{"formula": "KYS₂", "sg": "No. 166", "case": "under biaxial strain of +3% in the (0001) plane", "xc": "GGA-PBE", "strain energy [meV atom⁻¹]": 14.12, "mean in-plane stress σ∥ (positive = tensile) [GPa]": 2.777}